Calculated properties

ZnSnTe2 (R3m), temperature: 600, bands: hse06, carriers: holes, doping: 19 by r2SCAN's bands fitted to HSE06's (with spin-orbit coupling) -> HSE06 band gap of the underlying bands, including spin–orbit coupling 0.70 eV
Rb4HgGa12Sb6P4 (I-43m), temperature: 900, bands: hse06, carriers: electrons, doping: 19 by r2SCAN's bands fitted to HSE06's (with spin-orbit coupling) -> HSE06 band gap of the underlying bands, including spin–orbit coupling 1.17 eV
Cu₂ZnSiSe₂S₂ (C2, monoclinic) by r2SCAN's bands fitted to HSE06's (with spin-orbit coupling) -> HSE06 band gap of the underlying bands, including spin–orbit coupling 2.03 eV
half-Heusler LuNiSb (F4̄3m, cubic) by r2SCAN's bands fitted to HSE06's (with spin-orbit coupling) -> HSE06 band gap of the underlying bands, including spin–orbit coupling 0.31 eV
CaPb4Se5 (R-3m) by r2SCAN's bands fitted to HSE06's (with spin-orbit coupling) -> HSE06 band gap of the underlying bands, including spin–orbit coupling 0.51 eV
Ge₂As₂Se (Cmc2₁, orthorhombic), temperature: 600, bands: hse06, carriers: electrons, doping: 19 by r2SCAN's bands fitted to HSE06's (with spin-orbit coupling) -> HSE06 band gap of the underlying bands, including spin–orbit coupling 0.66 eV
Sr₂CdSb₂ (Cmc2₁, orthorhombic), temperature: 600, bands: hse06, carriers: holes, doping: 19 by r2SCAN's bands fitted to HSE06's (with spin-orbit coupling) -> HSE06 band gap of the underlying bands, including spin–orbit coupling 0.97 eV
CsCu₃O₂ (P3̄m1, trigonal), temperature: 600, bands: hse06, carriers: holes, doping: 19 by r2SCAN's bands fitted to HSE06's (with spin-orbit coupling) -> HSE06 band gap of the underlying bands, including spin–orbit coupling 2.76 eV
AgCuZn2Au2Si2Te8 (P-4), temperature: 600, bands: hse06, carriers: holes, doping: 19 by r2SCAN's bands fitted to HSE06's (with spin-orbit coupling) -> HSE06 band gap of the underlying bands, including spin–orbit coupling 0.90 eV
AgCuO2 (I41/a), temperature: 600, bands: hse06, carriers: holes, doping: 19 by r2SCAN's bands fitted to HSE06's (with spin-orbit coupling) -> HSE06 band gap of the underlying bands, including spin–orbit coupling 0.86 eV
SiTe₂ (Fdd2, orthorhombic), temperature: 900, bands: hse06, carriers: electrons, doping: 19 by r2SCAN's bands fitted to HSE06's (with spin-orbit coupling) -> HSE06 band gap of the underlying bands, including spin–orbit coupling 1.76 eV
YAgMgTe₃ (R3m, rhombohedral), temperature: 600, bands: hse06, carriers: electrons, doping: 19 by r2SCAN's bands fitted to HSE06's (with spin-orbit coupling) -> HSE06 band gap of the underlying bands, including spin–orbit coupling 1.70 eV
CuGaCl₄ (P4̄2c, tetragonal), temperature: 300, bands: hse06, carriers: electrons, doping: 19 by r2SCAN's bands fitted to HSE06's (with spin-orbit coupling) -> HSE06 band gap of the underlying bands, including spin–orbit coupling 3.78 eV
Pb₇Bi₄Se₁₃ (C2/m, monoclinic) by r2SCAN's bands fitted to HSE06's (with spin-orbit coupling) -> HSE06 band gap of the underlying bands, including spin–orbit coupling 0.32 eV
Mg₆As₃P (Ia3̄, cubic) by r2SCAN's bands fitted to HSE06's (with spin-orbit coupling) -> HSE06 band gap of the underlying bands, including spin–orbit coupling 1.92 eV
Cu₃TiTe₃I (R3m, rhombohedral), temperature: 300, bands: hse06, carriers: electrons, doping: 19 by r2SCAN's bands fitted to HSE06's (with spin-orbit coupling) -> HSE06 band gap of the underlying bands, including spin–orbit coupling 1.48 eV
Mg₃Sb₂ (I4̄2d, tetragonal), temperature: 900, bands: hse06, carriers: holes, doping: 19 by r2SCAN's bands fitted to HSE06's (with spin-orbit coupling) -> HSE06 band gap of the underlying bands, including spin–orbit coupling 1.52 eV
Bi₂OSe₂ (P4/nmm, tetragonal), temperature: 600, bands: hse06, carriers: electrons, doping: 19 by r2SCAN's bands fitted to HSE06's (with spin-orbit coupling) -> HSE06 band gap of the underlying bands, including spin–orbit coupling 0.48 eV
sulvanite-type Cu₃VTe₄, temperature: 300, bands: hse06, carriers: electrons, doping: 19 by r2SCAN's bands fitted to HSE06's (with spin-orbit coupling) -> HSE06 band gap of the underlying bands, including spin–orbit coupling 1.00 eV
HgP2 (Pna21), temperature: 300, bands: hse06, carriers: holes, doping: 19 by r2SCAN's bands fitted to HSE06's (with spin-orbit coupling) -> HSE06 band gap of the underlying bands, including spin–orbit coupling 1.95 eV
Co₃IrGe₃Sb₆Te₃ (R3̄, rhombohedral), temperature: 300, bands: hse06, carriers: electrons, doping: 19 by r2SCAN's bands fitted to HSE06's (with spin-orbit coupling) -> HSE06 band gap of the underlying bands, including spin–orbit coupling 0.81 eV
β-PtI₂ by r2SCAN's bands fitted to HSE06's (with spin-orbit coupling) -> HSE06 band gap of the underlying bands, including spin–orbit coupling 2.04 eV
LaAsS (Pnma, orthorhombic), temperature: 900, bands: hse06, carriers: electrons, doping: 19 by r2SCAN's bands fitted to HSE06's (with spin-orbit coupling) -> HSE06 band gap of the underlying bands, including spin–orbit coupling 0.62 eV
KCu₂VTe₄ (Ama2, orthorhombic), temperature: 600, bands: hse06, carriers: holes, doping: 19 by r2SCAN's bands fitted to HSE06's (with spin-orbit coupling) -> HSE06 band gap of the underlying bands, including spin–orbit coupling 1.02 eV
Sr3Hg3Sb4 (I-43d), temperature: 300, bands: hse06, carriers: electrons, doping: 19 by r2SCAN's bands fitted to HSE06's (with spin-orbit coupling) -> HSE06 band gap of the underlying bands, including spin–orbit coupling 0.34 eV
LaNb3S6 (P6322), temperature: 900, bands: hse06, carriers: holes, doping: 19 by r2SCAN's bands fitted to HSE06's (with spin-orbit coupling) -> HSE06 band gap of the underlying bands, including spin–orbit coupling 1.17 eV
Cu₂HgTiTe₄ (P4̄2m, tetragonal), temperature: 600, bands: hse06, carriers: holes, doping: 19 by r2SCAN's bands fitted to HSE06's (with spin-orbit coupling) -> HSE06 band gap of the underlying bands, including spin–orbit coupling 1.41 eV
Cs₂ZnO₂ (Ibam, orthorhombic), temperature: 900, bands: hse06, carriers: electrons, doping: 19 by r2SCAN's bands fitted to HSE06's (with spin-orbit coupling) -> HSE06 band gap of the underlying bands, including spin–orbit coupling 3.60 eV
Tl2CaSe2 (R-3m), temperature: 600, bands: hse06, carriers: electrons, doping: 19 by r2SCAN's bands fitted to HSE06's (with spin-orbit coupling) -> HSE06 band gap of the underlying bands, including spin–orbit coupling 1.25 eV
AcAs (Fm-3m), temperature: 600, bands: hse06, carriers: electrons, doping: 19 by r2SCAN's bands fitted to HSE06's (with spin-orbit coupling) -> HSE06 band gap of the underlying bands, including spin–orbit coupling 0.26 eV
Ga₂GeTe₂ (R3m, rhombohedral), temperature: 600, bands: hse06, carriers: electrons, doping: 19 by r2SCAN's bands fitted to HSE06's (with spin-orbit coupling) -> HSE06 band gap of the underlying bands, including spin–orbit coupling 0.58 eV
ZnSb₂ (Pna2₁, orthorhombic) by r2SCAN's bands fitted to HSE06's (with spin-orbit coupling) -> HSE06 band gap of the underlying bands, including spin–orbit coupling 1.15 eV